DFT results

Q: What does r²SCAN give for ScNiIn2 [Cmcm]?
A: The interband ε2 (0.5 eV) is 38, the interband ε2 (0.75 eV) is 23, the interband ε2 (1 eV) is 26, the interband ε2 (1.25 eV) is 34, the interband ε2 (1.5 eV) is 27 and the interband ε2 (2 eV) is 18.

Task: estimate the r²SCAN result for MnBe12 [I4/mmm].
Answer: interband ε2 (3 eV) 17 and interband ε2 (5 eV) 12

Q: What does r2SCAN+rVV10 give for Ba6PSe2Br3 [C2/m]?
A: The interband ε2 (0.5 eV) is 0.33, the interband ε2 (0.75 eV) is 0.31, the interband ε2 (1 eV) is 0.43, the interband ε2 (1.25 eV) is 0.32, the interband ε2 (1.5 eV) is 0.24 and the interband ε2 (2 eV) is 0.18.

Q: What does r²SCAN give for Ru2ZrSi [Cmcm]?
A: The interband ε2 (0.5 eV) is 29, the interband ε2 (0.75 eV) is 20, the interband ε2 (1 eV) is 23, the interband ε2 (1.25 eV) is 25, the interband ε2 (1.5 eV) is 23 and the interband ε2 (2 eV) is 28.

Task: estimate the r²SCAN result for Y4Ru2Pd [R-3m].
Answer: interband ε2 (0.5 eV) 54, interband ε2 (0.75 eV) 51, interband ε2 (1 eV) 35, interband ε2 (1.25 eV) 30, interband ε2 (1.5 eV) 33 and interband ε2 (2 eV) 18

Task: estimate the r²SCAN result for Ag2Ga6Al [R3].
Answer: interband ε2 (0.5 eV) 175, interband ε2 (0.75 eV) 128, interband ε2 (1 eV) 80, interband ε2 (1.25 eV) 66, interband ε2 (1.5 eV) 49 and interband ε2 (2 eV) 27

Task: estimate the r²SCAN result for Mg5Au4 [P63/mcm].
Answer: interband ε2 (0.5 eV) 108, interband ε2 (0.75 eV) 80, interband ε2 (1 eV) 69, interband ε2 (1.25 eV) 44, interband ε2 (1.5 eV) 24 and interband ε2 (2 eV) 12

Q: What does r²SCAN give for Cr2Co3Ir3 [P-6m2]?
A: The interband ε2 (3 eV) is 21 and the interband ε2 (5 eV) is 7.9.

Q: What does r²SCAN give for SrSc4Cu5 [P4/mmm]?
A: The interband ε2 (0.5 eV) is 117, the interband ε2 (0.75 eV) is 34, the interband ε2 (1 eV) is 15, the interband ε2 (1.25 eV) is 8.6, the interband ε2 (1.5 eV) is 6.8 and the interband ε2 (2 eV) is 7.9.

Task: estimate the r²SCAN result for Hf3N2 [R3m].
Answer: interband ε2 (0.5 eV) 59, interband ε2 (0.75 eV) 51, interband ε2 (1 eV) 37, interband ε2 (1.25 eV) 13, interband ε2 (1.5 eV) 13 and interband ε2 (2 eV) 14

Q: What does r²SCAN give for Hf4C2BiS [P-6m2]?
A: The interband ε2 (3 eV) is 9.7 and the interband ε2 (5 eV) is 10.

Task: estimate the r²SCAN result for CuSiP2 [I-42d].
Answer: interband ε2 (0.5 eV) 42, interband ε2 (0.75 eV) 13, interband ε2 (1 eV) 9.0, interband ε2 (1.25 eV) 5.9, interband ε2 (1.5 eV) 9.4 and interband ε2 (2 eV) 2.3